Calculated properties

## HF + GeCl3(OGeH3) → GeFCl3 + GeH3(OH) (in water), in pure water, 1 M undissociated molecules, continuum solvation only
ωB97M-V/SMD//B3LYP-D4 results
remark: checked against only a few measurements; the continuum hydrates HF too weakly
G(products) − G(reactants) at 25 °C: -0.8 kJ/mol
change in electronic energy on reaction: 4.7 kJ/mol

## gaseous InMe3(OMe2), name: (dimethyl ether)trimethylindium
PBE0-D3(BJ)//ωB97X-D3(BJ) results
remark: not checked against measurements; the ion is at best metastable; a dipole-bound anion wouldn't show in this basis
EA (adiabatic, anion made up of loosely associated fragments): -0.04 eV

## the gas-phase dissociation TiH2F2⁺ (rearranged) → TiH2F⁺ (rearranged) + F
ωB97M-V//ωB97X-D3(BJ) results
remark: not checked against measurements; unsure, as CCSD(T) disagrees
dissociation energy at 0 K: 5.42 eV

## the gas-phase ion-pair formation e⁻ + HfF4(AsH3) → HfF4⁻ + AsH3⁺ + e⁻
ωB97M-V//ωB97X-D3(BJ) results
remark: not checked against measurements
thermodynamic energy threshold E_thr at 0 K: 9.64 eV

## amorphous form of InGaZnO4, In atom (neighbours O at 2.09, 2.12, 2.19, 2.20 and 2.20 Å; nearest metal Ga at 2.92 Å; 6.23 Å from the defect) at an O vacancy holding one H (charge 0; as H on metal; the missing O was bonded to 1 In, 1 Ga and 1 Zn; nearest metals Ga at 1.8 Å, Zn at 2.1 Å, In at 2.5 Å, Zn at 2.7 Å and Zn at 3.2 Å)
LAK on r²SCAN geometries results
remark: not checked against measurements; a learned potential made the glass; it may ionize in a larger cell; the isotropic part lacks core polarization; this form is never the stable one in HSE06
A_iso(¹¹⁵In): 80.0 MHz
principal value of A(¹¹⁵In) with the smallest magnitude: 79.0 MHz
A_mid(¹¹⁵In) (hyperfine principal value of intermediate magnitude): 80.0 MHz
principal hyperfine parameter A_ii of ¹¹⁵In (largest in magnitude): 81.0 MHz

## H2O* + I* → HI* + OH* on δ-Ni2Si(100) (Ni termination, b < a < c)
rev-vdW-DF2 results
remark: not checked against measurements
reaction energy for separately adsorbed reactants and products: 1.23 eV

## BH3 adsorbed on the Rh(111) surface with 1.9 preadsorbed acetylacetonate ligands per nm², 1.57 nm² cell, acac: acetylacetonate
rev-vdW-DF2 results
smallest bond length between B of the adsorbate and Rh of the surface: 2.13 angstrom
smallest bond length between H of the adsorbate and Rh of the surface: 1.82 angstrom
longest intra-adsorbate B-H bond length: 1.30 angstrom

## bare W(110), reaction HfCp(NMe2)3 → C11H22HfN3* + H* (by C-H scission; HfCp(NMe2)3 = (cyclopentadienyl)tris(dimethylamido)hafnium) at a full inhibitor layer of acetylacetone (enol) (bound by Hacac → C5H7O2* + ½ H2; 2.7 per nm²), 1.48 nm² cell, gas at 10 Pa
transition-state theory on r²SCAN+rVV10 results
remark: not checked against measurements; a product has no bond to the surface, and might desorb; assumes that the H is carried off; with estimated vibrations
log10 of the net rate per site in s⁻¹ at 150 °C, ignoring competing reactions: -25.6
log10 of the net rate per site in s⁻¹ at 250 °C, ignoring competing reactions: -22.1
log10 of the net rate per site in s⁻¹ at 350 °C, ignoring competing reactions: -19.6